Computed values

Within HSE06, a (101̄0) slab of GaInNi₄Zr₂ (P3̄m1, #164) (7.2 Å thick) is found to have a calculated bandgap of 0.00 eV.
Within HSE06, SnMn₃N (Cmcm, #63) (remark: doubtful: it relaxed to a cell whose proportions differ from the given one's by over 8%) is found to have a calculated bandgap of 0.00 eV.
Within PBEsol+DMFT, a (100) slab of Ni₂PtFe (I4̄m2, #119) (3.6 Å thick) is found to have a calculated bandgap of 0.00 eV.
The (101) surface of Sc4ZrAg (P4/mmm) (9.3 Å film) was studied in HSEsol, where its calculated bandgap equals 0.00 eV.